formula; space group; case; theory; remark; result
a shorted capacitor of polar (Pca21) Hf0.5Zr0.5O2 (001) between Ti-ended TiN(111) electrodes; -; 8 cation planes thick, ordered alloy, rock-salt TiN strained to fit the film, abrupt single-domain model, polarization counted from cubic fluorite, with Al in place of the metal of the electrode's first plane at its top interface, polarized away from the top interface; spin-polarized r2SCAN+rVV10 on geometries relaxed without spin; "the same calculation in HSE06 missed its lab check; the film became distorted at an interface"; "electron barrier (interface that the polarization points away from) 0.79 eV; electron barrier (interface that the polarization points toward) 0.38 eV; hole barrier (interface that the polarization points away from) 3.78 eV; hole barrier (interface that the polarization points toward) 4.19 eV"
splitting of CH₂CCH* into co-products CH₂C* and CH* on the (111) face of platinum; -; -; r2SCAN+rVV10//rev-vdW-DF2; not checked against measurements; reaction energy (each species adsorbed separately) -0.78 eV
zinc-blende GaAs; F-43m; S on As's site next to a vacancy of Ga, net spin 1 μB at charge -1 and 0 μB at charge -2; r²SCAN; "from an extrapolated curve; such barriers missed their lab check, and real ones can be far lower"; classical capture barrier from the configuration-coordinate curves (hole capture at charge -2) 0.28 eV
reaction Sc(acac)3(g) + SiCl4(g) → ScSi(s) + 9/2 C2H2(g) + 6 CO(g) + 4 H2(g) + 4 HCl(g); -; acac: acetylacetonate; optB88-vdW//rev-vdW-DF2; this method missed its lab check, putting depositions too far uphill; "electronic reaction energy 27.73 eV; reaction free energy with each gas at 1 bar (200 °C) 13.93 eV; reaction free energy with each gas at 1 bar (300 °C) 11.49 eV; reaction free energy with each gas at 1 bar (400 °C) 9.05 eV"
AlAs; -; Be-for-Al substitution complexed with H in an interstitial position, charge 0, atom: Be with 3 As at 2.23 Å, part of the defect; r2SCAN ΔSCF; "such values missed their lab check, which had only other elements; one k-point can split like atoms by about 0.3 eV; less sure, as charge may have moved towards the hole"; core-level Be 1s binding-energy shift (relative to Be on Al's site at charge -1) 0.78 eV
inward diffusion of B at the Si/Ti-terminated TiSi(210) surface; -; axes b < c < a, 1.0 B atoms/nm², from its most stable site up to 2.15 Å deep to that 2.15 to 4.3 Å deep; rev-vdW-DF2; "not checked against measurements; run without spin, though it may be magnetic; a host atom moved far off its site"; "overall barrier (without zero-point energy) 2.87 eV; zero-point correction to the barrier 0.01 eV; rate prefactor (300 °C) 4.7e+12 s⁻¹"
amorphous In-Ga-Zn oxide (In:Ga:Zn = 2:3:1); -; "O atom (bonded to 2 In and 1 Ga; 3.65 Å from the defect) at an O vacancy (charge 0; the missing O was bonded to 1 In and 2 Ga; nearest metals In at 1.6 Å, Ga at 1.8 Å, Ga at 2.1 Å, In at 2.9 Å and In at 3.6 Å)"; HSE06 on r2SCAN geometries; "such values missed their lab check; a learned potential made the glass"; quadrupole coupling C_Q of ¹⁷O 4.13 MHz
InP; -; C-for-P substitution complexed with a P-on-In antisite defect, ground-state configuration in each charge state; r²SCAN; -; "lowest principal value of the elastic dipole (positive if it expands the crystal) (charge 0) -17.1 eV; middle principal value of the elastic dipole (positive if it expands the crystal) (charge 0) -14.1 eV; highest principal value of the elastic dipole (positive if it expands the crystal) (charge 0) -14.1 eV"
ordered Ga₀.₇₅Al₀.₂₅P; P-43m, cubic; As-for-Ga substitution, ordered alloy; HSE06; a further charge may be stable; "highest stable charge 2 e; lowest stable charge 0.00 e"
pristine Al(100); -; one impact of a neutral 25 eV Ar atom, at normal incidence, lateral offsets 1.06 Å and 1.96 Å from two Al atoms at the top, surface at 0 K, at F_max on the projectile; r²SCAN; "not checked against measurements; one trajectory, not a mean"; potential energy (relative to the slab at rest and the projectile far away) 8.89 eV
Si; -; substitutional N complexed with substitutional Se, M_tot = 0 μ_B at q = +1, M_tot = 1 μ_B at q = 0; HISS; depends on the cell's size; "mass-weighted displacement ΔQ between the charge states (+1/0) 0.48 amu^½ Å; largest displacement of an atom between the charge states (+1/0) 0.03 Å"
alpha-quartz SiO2; P3221; Ge on Si's site next to a vacancy of O, net spin 0 μB at charge +2 and 1 μB at charge +1; DD-r2SCAN; "one charge is never the lowest (negative U); an unsure charge correction"; "transition level above valence band (+2/+1) 3.87 eV; transition level below conduction band (+2/+1) 6.71 eV"
the aqueous cleavage of the Si-N bond of Si(NH2)2(OH)-N(SiH3)2 (a cluster model of silicon nitride) by H3PO4 with H3O⁺; -; 3 further explicit waters, etchant at 1 mol/L, its parts already together, an alternative to the lowest path found, associative path; LC-ωPBE-D3(BJ)/SMD//B3LYP-D4; "this method missed its lab check; ωB97M-V's Si-N barriers are far below those from measured etch rates"; Gibbs energy barrier at 25 °C (largest rise from the reactants or any minimum reached first) 30.9 kJ/mol
α-In₂Se₃-structured bilayer In₂S₃ with cation coordination 4-6-6-4 and site sequence AbBcA BaCcB from bottom to top; -; P = 2 GPa along the layer normal, ABC notation starting at the bottom, uppercase for anion sites; rev-vdW-DF2 with spin-orbit coupling; "not checked against measurements; a layer's own planes slip at some shifts, so it may keep its form only by symmetry"; "valence band maximum relative to the vacuum above (at 0.41 of the way from Γ to K) -5.427 eV; share of the valence band maximum on layer 1 from the bottom 50 %; share of the valence band maximum on layer 2 from the bottom 50 %; conduction band minimum relative to the vacuum above (at Γ) -4.720 eV; share of the conduction band minimum on layer 1 from the bottom 50 %; share of the conduction band minimum on layer 2 from the bottom 50 %"
pre-reactive complex for the protonolysis reaction Zn(C₂H₅)(OH) + H₂O → Zn(OH)₂ + C₂H₆ in the gas phase; -; total electron spin 0; r2SCAN-D4//ωB97X-D3(BJ); not checked against measurements; enthalpy at 298 K relative to the separated reactants -46.9 kJ/mol
*CCOH → *CCO + *H on the Al/Ru-terminated RuAl(110) facet; -; -; optB88-vdW//rev-vdW-DF2; the same calculation in rev-vdW-DF2 missed its lab check; activation barrier from the adsorbed reactant 0.89 eV
monolayer H-terminated Ge(111) (one H per top Ge atom) after uptake of a further 1.6 H atoms per nm²; -; reaction H(g) → H(surface), simulation cell with a 1.25 nm² cross-section parallel to the surface; RPBE//r2SCAN+rVV10; "r2SCAN+rVV10 missed its lab check on metals; a rebuilt layer, which a real surface needn't reach"; mean reaction energy (from zero up to this coverage) -1.86 eV
ordered Hf₀.₅Zr₀.₅O₂; Pc, monoclinic; C-for-O substitution complexed with a C-for-O substitution, polar orthorhombic phase, Hf and Zr in alternate (001) planes, charge -1, spin 1/2, on the O site with 2 Hf and 2 Zr at a mean 2.19 Å and the O site with 2 Hf and 2 Zr at a mean 2.19 Å, about C1 symmetry, nucleus: Hf with 6 O at 2.05 to 2.26 Å and 1 C at 2.33 Å, 3.57 Å from the atom with the most spin; HSE06; "hardly checked against measurements for such a metal; this charge is never the stable one; the orbital term is left out, and may be large; the isotropic part lacks core polarization"; "isotropic ¹⁷⁷Hf hyperfine coupling a 70.4 MHz; axial ¹⁷⁷Hf hyperfine coupling b (A∥ = a + 2b) 3.94 MHz"
SiH₃Cl(ads) → SiH₂Cl(ads) + H(ads) on Mo₃Si(110) (Si termination, O precoverage 17.0 nm⁻²); -; 1.35 nm² of surface per periodic cell; harmonic transition-state theory on RPBE//rev-vdW-DF2; "the surface itself rearranges; the layer rearranges into a lower form than its reference; it may split as it lands; the layer has a lower arrangement that the search missed; counts from the reactant's rearranged layer; the top may be too high, as its layer is in a higher form than the reactant's; the search may have missed a lower arrangement of the layer; may include a further rebuilding of the surface; only an estimate, as no saddle converged; the reactant is unbound in this method, so this means little"; "log10 of the forward rate constant in s⁻¹ (200 °C) -39.1; log10 of the forward rate constant in s⁻¹ (300 °C) -30.4; log10 of the forward rate constant in s⁻¹ (400 °C) -24.2"
antipolar Pbca ZrO₂ (211) slab in vacuum (5 cation layers); -; orientation given for a 10.1 × 5.3 × 5.1 Å bulk cell, each surface carrying 3 adsorbed HF per 91 Å²; r2SCAN+rVV10; not checked against measurements; "effective coordination number in cation layer 1 (counted from the surface, mean of both faces) 6.4; effective coordination number in cation layer 2 (counted from the surface, mean of both faces) 6.8; effective coordination number in cation layer 3 (counted from the surface, mean of both faces) 6.8"
amorphous In-Zn oxide (In:Zn = 2:1); -; O atom (bonded to 3 In at 2.09 to 2.11 Å), defect-free, quenched sample 4; HSE06 on r2SCAN geometries; "such values missed their lab check; a learned potential made the glass"; quadrupole coupling C_Q of ¹⁷O 4.69 MHz
alpha-Al₂O₃; R-3c, rhombohedral; N-for-O substitution complexed with a Zr-for-Al substitution, charge +1, spin 1/2, about C1 symmetry, nucleus: Al with 5 O at 1.81 to 2.03 Å and 1 N at 1.93 Å, 1.93 Å from the atom with the most spin; HSE06; the isotropic part lacks core polarization; "isotropic ²⁷Al hyperfine coupling a -23.0 MHz; axial ²⁷Al hyperfine coupling b (A∥ = a + 2b) 1.34 MHz"
aqueous-phase hydrolysis of the Zn-Se linkage by H₃O⁺ in the Zn(OH)(H₂O)₂-SeH cluster representing ZnSe; -; 3 additional explicit water molecules, 1 M etchant, hydrolysis; LC-ωPBE-D3(BJ)/SMD//B3LYP-D4; "this method missed its lab check; includes the metal's uptake of water; the metal may hold too few waters"; "Gibbs energy of the reactant complex relative to the separated reactants (25 °C) -37.7 kJ/mol; Gibbs energy of the transition state relative to the separated reactants (Zn-Se breaks, 25 °C) 13.6 kJ/mol; Gibbs energy of the product complex relative to the separated reactants (25 °C) -5.5 kJ/mol"
antipolar orthorhombic (Pbca) Hf0.25Zr0.75O2 with Al on 6.25% of the cation sites and compensating vacancies on 1.56% of the O sites; -; stress-free, one quasi-random Zr23Hf7Al2O63 cell; r²SCAN; not checked against measurements; "shortest edge of the pseudocubic cell 5.023 Å; middle edge of the pseudocubic cell 5.083 Å; longest edge of the pseudocubic cell 5.229 Å"